Simulation summary

| Compound | Symmetry | System | Theory | Cell volume per atom [Å³/atom] |
|---|---|---|---|---|
| chromium aluminum boride (Cr₂AlB) | No. 194 | under uniaxial strain of -1.6% in the [112̄0] direction | SevenNet-0 (machine-learned potential) | 10.9 |
| Cd₂OSe | No. 156 | at 1 gigapascals | DFT (r2SCAN) | 21.6 |
| intermetallic RePt₈ | No. 139 | - | MACE-MPA-0 (machine-learned potential) | 15.5 |
| Ca₂Co₄B₄ON | No. 65 | - | BEEF-vdW | 10.5 |
| scandium gallium aluminum nitride (ScGa₃Al₄N₈) | No. 156 | - | DFT (PBEsol) | 11.3 |
| scandium hafnium nitride (Sc₂HfN) | No. 71 | - | DFT (r2SCAN) | 18.1 |
| Ca2YGa3 | P4/mmm | - | DFT (r2SCAN) | 23.7 |
| Mo2VRh | P4/mmm | - | rVV10 | 15.1 |
| B₂Al₄P₅As | No. 156 | - | DFT (PBEsol) | 17.8 |
| V₂SbS | No. 160 | - | hybrid DFT (HSE06) | 15.8 |
| intermetallic SrLaPdIn | No. 216 | - | r2SCAN-L | 28.7 |
| PtCo4Pd | P2/m | - | PET-OMat-S (machine-learned potential) | 12.7 |
| AcScSeO6 | P312 | - | DFT (PBEsol) | 13.7 |
| intermetallic NiCu₂Sn₄ | No. 12 | under uniaxial strain of +2% in the [001] direction | hybrid DFT (HSE06) | 19.2 |
| Ti₄Pt₄In₂BiSb | No. 82 | under uniaxial strain of +3% in the [110] direction | PET-OMAD-S (machine-learned potential) | 20.0 |
| intermetallic SrLi₂Al₃ | No. 191 | - | PET-MAD-S 1.6 (machine-learned potential) | 20.8 |